Simulation summary

compound; case; theory; remark; d_avg of the bonds involved in the stretching mode [Å]
silicon (100)-(2×1) surface with one NH2 group and one hydrogen atom per dimer and the groups lined up on one side of the row; band of the Si-N stretch of NH2 bonded to Hf and Si (one mode per cell) at the reacting site after the step N-H* + HfCl4 → N-HfCl3* + HCl, 1.2 nm² cell; rev-vdW-DF2; the product may have lower forms; 1.849